At the r2SCAN+SOC level, C13H13N5O (space group P-1, no. 2) shows a valence-band spin splitting Δ_v of 0.00 meV, a VB spin-splitting coefficient α of 0.00 eV Å, an energy separation of the spin-split conduction bands of 0.00 meV and a spin-splitting parameter α of the conduction band of 0.00 eV Å.